γ-ZrH [P42/mmc] by GGA-PBEsol → average DOS within approximately ±0.2 eV of the Fermi level 0.542 states/eV per atom
hafnium zirconium oxide HfZrO₄ [I-42m] by GGA-PBEsol (remark: doubtful: it includes the strain energy of another functional's geometry) → energy relative to the ordered Pmmn structure -0.266 meV/atom